Computed values

An ultrathin sheet of InSb2Se (parallel bilayer, Sb-on-In stacking) was studied in rVV10, where its electronic density of states near the Fermi level (within about 0.2 eV) equals 0.413 states/eV per atom and its interlayer binding energy of the bilayer equals 0.567 J/m2.